| crystal | case | method | remark | result |
|---|---|---|---|---|
| MoCl5 on Mo(110) with 14.3 preadsorbed Zn atoms per nm² | lateral cell area: 1.12 nm² | rev-vdW-DF2 | this method missed its lab check on clean surfaces; an adsorbed state may be short-lived; it may split as it lands | change in adsorption energy from the clean surface (positive if weaker) 3.58 eV |
| 4H-SiC(1-100) with an overlayer of SiO2 | Si atom (bonded to 4 O at 1.61 to 1.62 Å; 4.6 Å into the amorphous SiO2 from the interface) in a stack | HSE06 ΔSCF | atoms' shifts narrowly missed their lab check; one small model of the interface; the frozen core made Si's shifts 12% too large in test molecules; includes this model's interface dipole | core-level Si 2p binding-energy shift (relative to the mean line inside the 4H-SiC) 2.48 eV |
| gas-phase dissociative ionization e⁻ + SiEtF2 → SiEtF + F⁺ + 2 e⁻ | - | r2SCAN-D4//ωB97X-D3(BJ) | not checked against measurements | thermochemical threshold energy at 0 K 23.01 eV |
| vacuum-separated HfO2 (100) slab containing 2 cation planes and constructed from the non-centrosymmetric orthorhombic structure (space group Pca2_1) | c-axis polarization, substitution of 2 F for one O on both sides of the slab (2 per side, cell area 25 Å²) | one-shot HSE06 on r2SCAN+rVV10 orbitals and geometries | this method missed its lab check; the k-mesh can miss a band edge | ionisation energy (from the bulk band edge, mean of both faces) 10.45 eV |